Calculated properties

| Compound | Space group | System | Method | Lowest diagonal component of the elastic dipole tensor in its principal axes, for charge state +1 and a Fermi level at the valence band edge (positive if it swells the crystal) [eV] | P2 (principal elastic dipole components ordered P1 ≤ P2 ≤ P3, positive = expansive), q = +1, EF = E_VBM [eV] | Largest principal value of the elastic dipole tensor in charge state +1 with the Fermi level at the VBM (positive for lattice expansion) [eV] |
|---|---|---|---|---|---|---|
| diamond cubic Si | Fd-3m | Pt on Si's site next to Se on Si's site, in its lowest form at each charge | HSE06 hybrid DFT | -6.8 | 1.0 | 10.2 |